tetragonal Cs2IBr (P4/mmm) by PBE+D4 -> Voigt–Reuss–Hill shear modulus 4.68 GPa, Young's modulus (Voigt–Reuss–Hill average) 12.20 GPa, CsI–CsBr mixing energy (Fm-3m endmembers as reference) 14.15 meV per atom, ν (Hill average) 0.304, longitudinal wave speed cL in a polycrystal 2.130 km/s, transverse acoustic velocity vT in polycrystalline form 1.130 km/s
monoclinic Sc2AlIn3N6 (Cm) by GGA-PBEsol -> Voigt–Reuss–Hill shear modulus 53.10 GPa, Young's modulus (Voigt–Reuss–Hill average) 142.3 GPa, frequency of the highest optical mode at Γ in the computed cell 633.3 cm^-1, ScInN2–AlInN2 mixing energy (R3m endmembers as reference) 1.569 meV per atom, ν (Hill average) 0.341, longitudinal wave speed cL in a polycrystal 6.405 km/s
CsKTeCl6 (F-43m) by PET-OMAD-S+D3(BJ) (machine-learned potential) -> Voigt–Reuss–Hill shear modulus 8.91 GPa, Young's modulus (Voigt–Reuss–Hill average) 22.72 GPa, frequency of the highest optical mode at Γ in the computed cell 294.8 cm^-1
monoclinic NaLaZnCd3P4 (Pm) by PET-MAD-S 1.6 (machine-learned potential) -> Voigt–Reuss–Hill shear modulus 30.27 GPa, Young's modulus (Voigt–Reuss–Hill average) 77.55 GPa, frequency of the highest optical mode at Γ in the computed cell 316.8 cm^-1, NaLaCd4P4–NaLaZn4P4 mixing energy (P2/m endmembers as reference) 13.50 meV per atom
monoclinic W5Mo2 (C2/m) by EAM (force field) -> Voigt–Reuss–Hill shear modulus 147.9 GPa, Young's modulus (Voigt–Reuss–Hill average) 380.0 GPa, ν (Hill average) 0.285, longitudinal wave speed cL in a polycrystal 5.441 km/s, transverse acoustic velocity vT in polycrystalline form 2.985 km/s, ΘD (elastic) 394.2 K
L12 CuPd3 by MEAM (force field) -> Voigt–Reuss–Hill shear modulus 50.41 GPa, Young's modulus (Voigt–Reuss–Hill average) 138.7 GPa, frequency of the highest optical mode at Γ in the computed cell 210.2 cm^-1, ΔE_mix vs. Fm-3m Pd and Fm-3m Cu -75.22 meV per atom, ν (Hill average) 0.375, longitudinal wave speed cL in a polycrystal 4.680 km/s
EuAg2Au3 (P6/mmm) by MACE-MPA-0 (machine-learned potential) -> Voigt–Reuss–Hill shear modulus 27.36 GPa, Young's modulus (Voigt–Reuss–Hill average) 73.50 GPa, second-order elastic constant C11 110.7 GPa, second-order elastic constant C12 56.57 GPa, second-order elastic constant C13 58.23 GPa, second-order elastic constant C33 141.0 GPa
hexagonal LiFeN (P6_3mc) by GGA-PBEsol -> Voigt–Reuss–Hill shear modulus 46.55 GPa, Young's modulus (Voigt–Reuss–Hill average) 122.0 GPa, second-order elastic constant C11 298.8 GPa, second-order elastic constant C12 161.2 GPa, second-order elastic constant C13 37.39 GPa, second-order elastic constant C33 100.7 GPa
hexagonal ZrMoN2 (P-6m2) by PET-OMAD-S (machine-learned potential) -> Voigt–Reuss–Hill shear modulus 117.1 GPa, Young's modulus (Voigt–Reuss–Hill average) 307.9 GPa, second-order elastic constant C11 417.5 GPa, second-order elastic constant C12 196.0 GPa, second-order elastic constant C13 208.8 GPa, second-order elastic constant C33 429.0 GPa
Zr2As3P (Pm) by PET-OMAD-S (machine-learned potential) -> Voigt–Reuss–Hill shear modulus 73.93 GPa, Young's modulus (Voigt–Reuss–Hill average) 183.2 GPa
orthorhombic Ta4V (Fmmm) by MACE-MPA-0 (machine-learned potential) -> Voigt–Reuss–Hill shear modulus 45.00 GPa, Young's modulus (Voigt–Reuss–Hill average) 125.3 GPa
monoclinic In2GaAl2As5 (Cm) by PET-MAD-S 1.6 (machine-learned potential) -> Voigt–Reuss–Hill shear modulus 33.80 GPa, Young's modulus (Voigt–Reuss–Hill average) 85.73 GPa
orthorhombic ScVSi4 (F222) by MACE-MPA-0 (machine-learned potential) -> Voigt–Reuss–Hill shear modulus 89.51 GPa, Young's modulus (Voigt–Reuss–Hill average) 221.6 GPa
orthorhombic ZrTa2Au (Ama2) by PET-MAD-S 1.6 (machine-learned potential) -> Voigt–Reuss–Hill shear modulus 53.46 GPa, Young's modulus (Voigt–Reuss–Hill average) 142.9 GPa, frequency of the highest optical mode at Γ in the computed cell 248.9 cm^-1, Zr3Au–Ta3Au mixing energy (Pm-3n endmembers as reference) 20.71 meV per atom
CdI2-type MgCl2 by PBEsol+D3(BJ) -> Voigt–Reuss–Hill shear modulus 15.33 GPa, Young's modulus (Voigt–Reuss–Hill average) 38.49 GPa, second-order elastic constant C11 77.35 GPa, second-order elastic constant C12 19.90 GPa, second-order elastic constant C13 9.73 GPa, second-order elastic constant C33 30.15 GPa
monoclinic KNa2N9 (C2/m) by PET-OMat-S (machine-learned potential) -> Voigt–Reuss–Hill shear modulus 8.43 GPa, Young's modulus (Voigt–Reuss–Hill average) 22.37 GPa, frequency of the highest optical mode at Γ in the computed cell 2206 cm^-1, NaN3–KN3 mixing energy (C2/m endmembers as reference) 3.273 meV per atom, ν (Hill average) 0.327, longitudinal wave speed cL in a polycrystal 4.363 km/s
In2SbAs (P-4m2) by GGA-PBE (remark: doubtful: the k-mesh, or the interpolation on it, may be too coarse) -> Voigt–Reuss–Hill shear modulus 18.22 GPa, Young's modulus (Voigt–Reuss–Hill average) 47.76 GPa, ν (Hill average) 0.310, longitudinal wave speed cL in a polycrystal 3.516 km/s, transverse acoustic velocity vT in polycrystalline form 1.843 km/s, ΘD (elastic) 191.4 K
half-Heusler ScAuSn (F-43m) by r²SCAN -> Voigt–Reuss–Hill shear modulus 51.13 GPa, Young's modulus (Voigt–Reuss–Hill average) 131.2 GPa, second-order elastic constant C11 151.1 GPa, second-order elastic constant C12 75.34 GPa, second-order elastic constant C44 62.50 GPa, ν (Hill average) 0.283
monoclinic CoNiPt6Si8 (Cm) by PET-OMat-S (machine-learned potential) -> Voigt–Reuss–Hill shear modulus 68.84 GPa, Young's modulus (Voigt–Reuss–Hill average) 182.7 GPa, frequency of the highest optical mode at Γ in the computed cell 435.5 cm^-1, NiPt3Si4–CoPt3Si4 mixing energy (Pm endmembers as reference) 0.442 meV per atom, ν (Hill average) 0.327, longitudinal wave speed cL in a polycrystal 4.963 km/s
orthorhombic Al3P2As (C222) by GGA-PBEsol -> Voigt–Reuss–Hill shear modulus 43.34 GPa, Young's modulus (Voigt–Reuss–Hill average) 110.5 GPa
monoclinic Pb12S10TeSe (C2/m) by PET-MAD-S 1.6 (machine-learned potential) -> Voigt–Reuss–Hill shear modulus 25.84 GPa, Young's modulus (Voigt–Reuss–Hill average) 66.76 GPa, frequency of the highest optical mode at Γ in the computed cell 222.7 cm^-1, Pb6S5Se–Pb6S5Te mixing energy (P2/m endmembers as reference) 1.019 meV per atom
monoclinic MgCdZn2Si2O8 (C2/m) by MACE-MPA-0 (machine-learned potential) -> Voigt–Reuss–Hill shear modulus 64.72 GPa, Young's modulus (Voigt–Reuss–Hill average) 171.7 GPa, frequency of the highest optical mode at Γ in the computed cell 779.5 cm^-1, MgZnSiO4–CdZnSiO4 mixing energy (Imma endmembers as reference) 13.09 meV per atom, ν (Hill average) 0.327, longitudinal wave speed cL in a polycrystal 7.047 km/s
MgCd5Te5Se (Cm) by PET-OMat-S (machine-learned potential) -> Voigt–Reuss–Hill shear modulus 13.24 GPa, Young's modulus (Voigt–Reuss–Hill average) 35.41 GPa, frequency of the highest optical mode at Γ in the computed cell 250.5 cm^-1, Cd6Te5Se–Mg6Te5Se mixing energy (P31m endmembers as reference) -1.330 meV per atom, ν (Hill average) 0.337, longitudinal wave speed cL in a polycrystal 3.225 km/s
hexagonal Al4B4N4As3P (P-6m2) by PBE+D3(BJ) (remark: doubtful) -> Voigt–Reuss–Hill shear modulus 48.40 GPa, Young's modulus (Voigt–Reuss–Hill average) 120.9 GPa, second-order elastic constant C11 417.2 GPa, second-order elastic constant C12 151.6 GPa, second-order elastic constant C13 1.63 GPa, second-order elastic constant C33 32.51 GPa
orthorhombic Cs2Pb2I3ClBr2 (Fmmm) by SevenNet-0 (machine-learned potential) -> Voigt–Reuss–Hill shear modulus 6.02 GPa, Young's modulus (Voigt–Reuss–Hill average) 16.33 GPa, frequency of the highest optical mode at Γ in the computed cell 169.5 cm^-1
HfVO4 (P21/m) by SevenNet-l3i5 (machine-learned potential) -> Voigt–Reuss–Hill shear modulus 24.32 GPa, Young's modulus (Voigt–Reuss–Hill average) 67.78 GPa, frequency of the highest optical mode at Γ in the computed cell 854.9 cm^-1
zinc-blende CdTe (F-43m) by AM05 -> Voigt–Reuss–Hill shear modulus 14.44 GPa, Young's modulus (Voigt–Reuss–Hill average) 38.54 GPa, second-order elastic constant C11 50.50 GPa, second-order elastic constant C12 32.83 GPa, second-order elastic constant C44 20.08 GPa, ν (Hill average) 0.334; vs lab value: shear modulus 14.2 GPa, Young's modulus 38.4 GPa, C11 53.3 GPa (zinc blende), C12 36.5 GPa (cubic, single crystal, 300 K, ultrasonic or resonance frequency), C44 20.95 GPa (zincblende), Poisson's ratio 0.41 (zincblende)
monoclinic NiAgAl2 (C2/m) by PET-OMat-S (machine-learned potential) -> Voigt–Reuss–Hill shear modulus 34.81 GPa, Young's modulus (Voigt–Reuss–Hill average) 94.17 GPa, ν (Hill average) 0.353, longitudinal wave speed cL in a polycrystal 4.944 km/s, transverse acoustic velocity vT in polycrystalline form 2.357 km/s, ΘD (elastic) 322.9 K
tetragonal CoPtNi (I4mm) by PET-OMat-S (machine-learned potential) -> Voigt–Reuss–Hill shear modulus 97.44 GPa, Young's modulus (Voigt–Reuss–Hill average) 250.1 GPa, second-order elastic constant C11 361.2 GPa, second-order elastic constant C12 90.78 GPa, second-order elastic constant C13 145.6 GPa, second-order elastic constant C33 251.2 GPa
tetragonal PbRuO4 (P-42_1m) by MACE-MPA-0 (machine-learned potential) -> Voigt–Reuss–Hill shear modulus 30.31 GPa, Young's modulus (Voigt–Reuss–Hill average) 83.79 GPa, second-order elastic constant C11 156.3 GPa, second-order elastic constant C12 99.93 GPa, second-order elastic constant C13 85.32 GPa, second-order elastic constant C33 219.5 GPa
rhombohedral K2AlBZrO6 (R3m) by GGA-PBE -> Voigt–Reuss–Hill shear modulus 24.65 GPa, Young's modulus (Voigt–Reuss–Hill average) 64.90 GPa, frequency of the highest optical mode at Γ in the computed cell 1091 cm^-1, ν (Hill average) 0.317
cubic Mg4SnSiO8 (F-43m) by GGA-PBE -> Voigt–Reuss–Hill shear modulus 75.22 GPa, Young's modulus (Voigt–Reuss–Hill average) 191.7 GPa, frequency of the highest optical mode at Γ in the computed cell 749.1 cm^-1, Mg2SiO4–Mg2SnO4 mixing energy (Fd-3m endmembers as reference) 35.38 meV per atom